Calculated properties

DFT (r2SCAN) predicts that Sc6AsS4 in Cmcm has a density of states within about 0.4 eV of the Fermi level of 0.591 states/eV per atom.
DFT-PBEsol predicts that Ti2Co4CuRh in P4/mmm (at 2.5 GPa) has a net moment of 0.11 μB per atom.